Simulation summary

At the r2SCAN level, Cu3PdSr2As4 (#115) shows a width of the hyperbolic region of 0.00 eV and an absorptive part ε2 of the interband dielectric function averaged from 800 to 2500 nm of 31. At the r2SCAN+rVV10 level, La2HBr3 (#12) shows a me* of 1.50 mₑ. At the r2SCAN+rVV10 level, Ba5O4 (#87) shows a C16 of 2.4 GPa. At the r2SCAN level, AlPd5Mn2 (#55) shows a V/N of 15 A^3/atom.